Calculated properties

Sc2FeCo3 (space group R-3m), Au substituting for Fe, 1 in 4 by r²SCAN -> density of electronic states g(E) within roughly 0.4 eV on either side of the Fermi level 0.816 states/eV per atom, spin polarization P close to the Fermi level -45.72 %, maximum spin magnetic moment on a single atom 2.618 μB